Calculated properties

DFT (r2SCAN) run on HfZrCN in No. 160 finished: formation energy from the elements = -1.54 eV per atom
r2SCAN+rVV10 run on LiHfNi4 in No. 216 finished: formation energy from the elements = -0.31 eV per atom
r2SCAN+rVV10 run on Sc3Ni2Ir in No. 164 finished: formation energy from the elements = -0.69 eV per atom
DFT (r2SCAN) run on ScPdZn in No. 189 finished: formation energy from the elements = -0.71 eV per atom